Crystal; Symmetry; System; Method; Result
Sc2Ge3Te6; R3m; +1% biaxial strain in the (0001) plane; rev-vdW-DF2; "mean density of states in a window of roughly ±0.4 eV centred on EF 0.254 states/eV per atom; energy difference ΔE with respect to the unstrained lattice 1.361 meV/atom; mean in-plane stress (negative in compression) 0.746 GPa"
LuGa2AlO6; Cm; -; HSE06@PBE; theoretical band gap 4.57 eV
MgAgP; P-62m; -; DFT-PBE; "Voigt–Reuss–Hill shear modulus 22.15 GPa; Young's modulus (Voigt–Reuss–Hill average) 60.77 GPa; elastic stiffness constant C11 128.6 GPa; elastic stiffness constant C12 71.56 GPa; elastic stiffness constant C13 46.33 GPa; elastic stiffness constant C33 128.8 GPa"
Zr4VCr2N7; C2/m; on the lattice of Nb4VCr2N7; DFT-r2SCAN; "mean density of states in a window of roughly ±0.4 eV centred on EF 0.319 states/eV per atom; spin polarization near EF 19.42 %; largest atomic spin magnetic moment 2.231 Bohr magnetons"